Computed values

When Bi on Si's site in diamond cubic Si (space group Fd-3m) (charge +1, no free-carrier scattering, 1e20 defects/cm³) is calculated with PBEsol (partly with r²SCAN force constants) + T-matrix and Boltzmann transport (remark: the same calculation in r2SCAN missed its lab check on dopants that give free carriers; from a small supercell, whose images affect the defect strongly), the mean phonon-defect scattering rate at 1 THz (mass perturbation only) is 2.1 ns⁻¹, the mean phonon-defect scattering rate at 1.5 THz (mass perturbation only) is 25 ns⁻¹, the mean phonon-defect scattering rate at 2 THz (mass perturbation only) is 510 ns⁻¹, the mean phonon-defect scattering rate at 3 THz (mass perturbation only) is 70 ns⁻¹, the mean phonon-defect scattering rate at 4 THz (mass perturbation only) is 49 ns⁻¹ and the mean phonon-defect scattering rate at 6 THz (mass perturbation only) is 61 ns⁻¹.
We ran rev-vdW-DF2//r²SCAN+rVV10 on HfCl4 on a free-standing WSe2 monolayer (coverage 0.66 per nm², intact) (remark: not checked against measurements) and found that its adsorption energy (negative if bound) is -0.41 eV.
We ran PBE0-D3(BJ)/SMD//B3LYP-D4 on neutral hydrolysis of the B-F bond of [B(OH)3-F]⁻ in water (3 further explicit waters, in pure water, dissociative path) (remark: this method missed its lab check; the change with temperature is unreliable) and found that its per-bond log10 TST rate (rate in s⁻¹) in water alone at T = 80 °C is 6.0 and its per-bond log10 TST rate (rate in s⁻¹) in water alone at T = 160 °C is 5.8.
We ran LC-ωPBE-D3(BJ)/SMD//B3LYP-D4 on aqueous-phase scission of the indium–arsenic bond in In(OH)2(H2O)-AsH2 (a molecular model for InAs) by the OH⁻ ion (3 further explicit waters, etchant at 1 mol/L, hydrolysis) (remark: this method missed its lab check; the metal has fewer neighbors than in many solids, so may react far more easily than its film; the metal may hold too few waters; ωB97M-V's barriers on metals are below measured ones) and found that its activation free energy at 25 °C (largest rise from the reactants or any earlier minimum) is 107.7 kJ/mol and its log10 k (Eyring, per bond, k in s⁻¹, 25 °C, 1 M etchant) is -6.1.
When a polar o-phase (Pca21) ZrO2 (101) film with 8 layers of metal ions and vacuum on both sides (polar axis c, in-plane lattice relaxed, with areas as cut, bare, faces named by its polarization as cut) is calculated with one-shot HSE06 on r²SCAN+rVV10 orbitals and geometries (remark: not checked against measurements; the film left that phase as it relaxed, and what it became depends on the search; the k-mesh can miss a band edge), the IP of the P+ surface is 6.30 eV, the ionization potential of the negatively polarized surface is 7.36 eV, the EA (positive polar face) is 1.97 eV, the E_vac − E_CBM at the negative polar face is 3.03 eV and the theoretical band-gap energy (counting any surface states) is 4.3 eV.
We ran LAK on r²SCAN geometries on an O atom (bonded to 2 In and 2 Zn; to 2 In and 1 Zn without the defect; 2.93 Å from the defect) at interstitial H (charge -1; as H on metal; nearest metals Zn at 1.7 Å, In at 1.9 Å, Zn at 2.6 Å, Zn at 2.8 Å and Zn at 3.2 Å) in amorphous InZnO_x (In/Zn = 1/3) (remark: such values missed their lab check; a learned potential made the glass; usually not the lowest form at this charge) and found that its C_Q(¹⁷O) is 3.96 MHz.
We ran DD-r²SCAN on Co incorporated on the Ga sublattice in α-GaN (in its lowest form at each charge) (remark: not checked against measurements) and found that its algebraically smallest eigenvalue of Pij, the elastic dipole tensor, in the -1 charge state with EF at the valence-band edge (positive if the crystal expands) is 1.9 eV, its intermediate principal component of the defect elastic dipole in charge state -1, Fermi energy at the valence-band maximum, positive for a defect that expands the host is 1.9 eV and its largest principal value of the elastic dipole tensor in charge state -1 with the Fermi level at the VBM (positive for lattice expansion) is 4.5 eV.
When the reaction Si-O + HCl → Si-Cl + H-O of one molecule with one Si-O bond in OSG network (SiCOH) of composition Si32C16O48H32 whose bridging units are 25% CH2 (at one 1.62 Å bond picked as typical, with the attacked Si bonded to 3 O and 1 C, and the leaving O to 2 Si at an angle of 142° to the bond) is calculated with r²SCAN on r²SCAN+rVV10 geometries (remark: the same calculation in r2SCAN+rVV10 missed its lab check on reaction energies; the glass is a bond-switching model; the attacked bond doesn't fully break), the energy of the product minus that of the free molecule plus the empty glass is 1.73 eV.
We ran RPBE//rev-vdW-DF2 on the reaction Ru(C2H5)Cp(CO)2* → Ru(C2H5)Cp(CO)* + CO* on Ru(0001) and found that its transition-state energy relative to the adsorbed reactant is 0.06 eV and its saddle-point energy with respect to the gaseous reactant is -0.29 eV.
When CCHCHCHC(ads) → CCHCHCC(ads) + H(ads) on CoAl(110) with mixed Al/Co termination is calculated with rev-vdW-DF2 (remark: not checked against measurements), the ΔE of reaction with adsorbates at infinite separation is 0.36 eV.
When the N–P complex (N_Ge–P_Ge) in Ge-I (at the measured lattice, charge 0, C3v symmetry, local vibrational mode: the highest of 3, 2-fold degenerate) is calculated with r²SCAN, the Δω_harm (¹⁴N → ¹⁵N at the defect N) is -18.0 1/cm.
When the ligand transfer F* + GeCl4 → Cl* + GeFCl3, which hands Cl to a top Al atom (originally bonded to 3 O and 3 F) on fluorinated α-Al2O3(0001) with 15.3 F/nm² (1.37 nm² cell) is calculated with transition-state theory on r²SCAN+rVV10 (remark: this method missed its lab check on barriers; a lower path may exist; a surface atom is also pulled from its site), the log10 r (r in s⁻¹ per free site) from the gas phase at 1 Torr, 150 °C is -36.0, the log10 r (r in s⁻¹ per free site) from the gas phase at 1 Torr, 250 °C is -28.8, the log10 r (r in s⁻¹ per free site) from the gas phase at 1 Torr, 350 °C is -23.8, the log10 of the first-order rate constant in s⁻¹ for reaction of the adsorbed reactant at 150 °C is -27.9, the log10 of the first-order rate constant in s⁻¹ for reaction of the adsorbed reactant at 250 °C is -20.1 and the log10 of the first-order rate constant in s⁻¹ for reaction of the adsorbed reactant at 350 °C is -14.9.
We ran r²SCAN on r²SCAN+rVV10 geometries on a slab model of the tetragonal Hf0.5Zr0.5O2 (001) surface (P42/nmc, free-standing, 4 cation layers) (indexed on a 3.6 × 3.6 × 5.2 Å cell, Hf and Zr in alternate planes, with 2 × (O replaced by 2 F) on each face per 26 Å² cell) (remark: not checked against measurements) and found that its E_rel of the parent crystal (reference: bulk monoclinic P21/c) is 113.7 meV per cation.
We ran HSE06 on r²SCAN geometries on an O atom (bonded to 1 Ga and 3 Zn; 3.92 Å from the defect) at interstitial H (charge -1; as H on metal; nearest metals Ga at 1.7 Å, In at 2.3 Å, Ga at 2.5 Å, Ga at 2.6 Å and Zn at 3.1 Å) in amorphous InGaZnO4 generated with a cooling rate of 270 K/ps (remark: such values missed their lab check; a learned potential made the glass; usually not the lowest form at this charge) and found that its C_Q(¹⁷O) is -2.98 MHz.
We ran PBEsol + Landauer transport on P substituting for Mo at the (112)[1-10] symmetric tilt grain boundary in C11b MoSi2 (4.89 solute atoms per nm²) (remark: the same calculation in r2SCAN missed its lab check on pure metals' clean boundaries; may not be converged; sensitive to the cell, as the crystal has few channels) and found that its additional specific resistance due to the solute is 7.6 fΩ m², its RA product is 21.3 fΩ m², its mean electron reflection probability is 75.5 % and its Landauer–Büttiker conductance per unit area is 0.03538 ×10¹⁵ S/m².
We ran LAK on r²SCAN geometries on a Zn atom (bonded to 4 O; to 5 O without the defect; 3.65 Å from the defect) at an O vacancy (charge 0; the missing O was bonded to 2 Ga and 1 Zn; nearest metals Ga at 1.5 Å, Ga at 1.8 Å, Zn at 2.7 Å, Ga at 3.4 Å and Zn at 3.5 Å) in amorphous phase of In-Ga-Zn-O with 1:3:2 cation stoichiometry (remark: such values missed their lab check; a learned potential made the glass) and found that its ⁶⁷Zn quadrupolar coupling constant C_Q is 14.3 MHz.
When an O vacancy near the interface of amorphous Al2O3 on amorphous InGa3Zn2O8 (2.6 Å into the amorphous InGa3Zn2O8 from interface 1) is calculated with HISS (remark: one site in one model; a metastable level in HSE06; the glass itself may hold the carrier; includes a wider rearrangement of the stack; a lower structure may be missing; the same calculation in HSE06 missed its lab check), the Et − Ev (+2/+1), a-InGa3Zn2O8 is 3.79 eV.
When an O atom (bonded to 3 In and 1 Ga; 3.62 Å from the defect) at an O vacancy holding one H (charge -1; as H on metal; the missing O was bonded to 2 In and 1 Ga; nearest metals Ga at 1.5 Å, In at 1.7 Å, In at 2.3 Å, Ga at 3.8 Å and In at 3.9 Å) in amorphous phase of In-Ga-Zn-O with 2:1:1 cation stoichiometry is calculated with r²SCAN (remark: not checked against measurements; a learned potential made the glass; metals trap two of the electrons, and in HSE06 such forms are almost never as stable as charge +1; without the cell's charged background, about 0.2 eV higher per unit of positive charge; with the core hole its sign may differ), the O 1s BE shift (initial state only) vs. mean O BE of the defect-free film is -0.41 eV and the initial-state O 1s core-level binding energy shift relative to the same atom in the defect-free structure is -0.05 eV.
When a neutral Zr atom interacting with a neutral Xe atom in vacuum (lowest electronic state found, spin-unrestricted) is calculated with scalar-relativistic MP2 (remark: unlike r2SCAN's), the Nα − Nβ at R = 3.25 Å is 2.
When the reaction RuO4 → RuO3* + O* on (2×1)-O/Mo(110) with 1/2 ML of O at 3-fold sites (1.12 nm² cell, gas at 10 Pa) is calculated with transition-state theory on optB88-vdW//r²SCAN+rVV10 (remark: r2SCAN+rVV10 missed its lab check on sticking probabilities; a higher saddle may lie on the way; other bonds change too), the log kb (base 10, backward reaction, s⁻¹) at 250 °C is 12.0.
When the gas-phase dissociation MeN=CH2 → CH2NCH2 + H (parent molecule: N-methylmethanimine) is calculated with PBE0-D3(BJ)//ωB97X-D3(BJ) (remark: not checked against measurements), the bond dissociation energy D_0 is 3.53 eV.
When a 4-layer stack of H-MoTe2 in AbA CaC AcA CbC stacking (sites lettered from the bottom, anions in capitals) is calculated with DFT-LDA (remark: not checked against measurements), the lattice constant (fixed at the monolayer value) is 3.465 Å, the electrostatic potential step Δφ across the slab (vacuum above minus below) is 0.0 mV and the P_2D (out of plane, positive upward) is 0.000 pC/m.
When interstitial Li in MgO (space group Fm-3m) (charge +1) is calculated with GGA-PBEsol, the Li self-force constant (same in all directions) is 13.9 eV/Å².
When an interstitial Mo atom in monoclinic HfO2 is calculated with HSE (remark: a lower state may be missing; a further charge may be stable; this method missed its lab check), the minimum stable charge q_min is 0.00 e.
When gaseous IrCp(C2H4)(CO) (name: carbonyl(cyclopentadienyl)(ethylene)iridium) is calculated with ωB97M-V//ωB97X-D3(BJ) (remark: not checked against measurements; the ion is at best metastable), the vertical detachment energy of the anion is 0.65 eV.
When CH3CH2CH adsorbed on Si-terminated NiSi2(111) is calculated with rev-vdW-DF2, the nearest-neighbour C_ads–Si_surf distance is 1.83 Å, the nearest-neighbour C_ads–Ni_surf distance is 2.17 Å, the maximum C-H bond length within the adsorbate is 1.11 Å and the r_max(C–C), adsorbate-internal bonds is 1.53 Å.
When the band of the symmetric N-H stretch of weakly hydrogen-bonded NH2 bonded to Al (6 modes per cell) at the reacting site before the step N-H* + HfCl4 → N-HfCl3* + HCl on AlN(10-10), with one NH2 on each top Al and one H on each top N (0.9 nm² cell) is calculated with GGA-PBEsol, the intensity-weighted average harmonic wavenumber is 3304 1/cm.
We ran B2GP-PLYP-D3(BJ)//ωB97X-D3(BJ) on the gas-phase dissociative ionization e⁻ + BCl2(NMe3) → BCl2⁺ + NMe3 + 2 e⁻ (remark: not checked against measurements) and found that its minimum energy thermochemically required for the reaction at 0 K is 8.75 eV.
We ran rev-vdW-DF2 on Al(acac) adsorbed on Al/Rh-terminated RhAl(110) (acac: acetylacetonate) and found that its net QTAIM charge on the adsorbate is 1.10 e, its ΔΦ (after minus before adsorption) at one adsorbate per 1.01 nm² is -1.54 eV and its highest unscaled harmonic adsorbate frequency ω_max is 3121 1/cm.
We ran r²SCAN+rVV10 on tricarbonyl(1,3-cyclohexadiene)ruthenium adsorbed on a full inhibitor layer of bis(dimethylamino)dimethylsilane (bound by SiMe2(NMe2)2 → SiC4H12N* + C2H6N*; 1.1 per nm²) on bare TiN(100) (1.78 nm² cell) and found that its minimum interatomic distance between O of the adsorbed molecule and Ti of the substrate surface is 2.25 Å, its minimum interatomic distance between C of the adsorbed molecule and Ti of the substrate surface is 2.23 Å, its elevation of the precursor's Ru above the highest non-hydrogen atom of the undisturbed layer is 0.7 Å and its net Bader charge on the adsorbed molecule is -1.28 e.
We ran GGA-PBEsol on wurtzite Al0.75Sc0.25N with compensating vacancies on 4.17% of the cation sites and compensating vacancies on 4.17% of the N sites (stress-free, one quasi-random Al34Sc12N46 cell) and found that its ε⊥^S (static, E ⊥ c) is 9.72 and its clamped static relative permittivity along the c axis is 15.47.
We ran r²SCAN+rVV10 on a free-standing (110) film of 11 cation layers cut from zinc blende (F-43m) ZnO (indexed on a 4.5 × 4.5 × 4.5 Å cell, bare) (remark: not checked against measurements) and found that its layer-resolved ECoN averaged over both slab faces, cation layer 1 from the surface is 2.9, its layer-resolved ECoN averaged over both slab faces, cation layer 2 from the surface is 4.0, its layer-resolved ECoN averaged over both slab faces, cation layer 3 from the surface is 4.0, its layer-resolved ECoN averaged over both slab faces, cation layer 4 from the surface is 4.0, its layer-resolved ECoN averaged over both slab faces, cation layer 5 from the surface is 4.0 and its layer-resolved ECoN averaged over both slab faces, cation layer 6 from the surface is 4.0.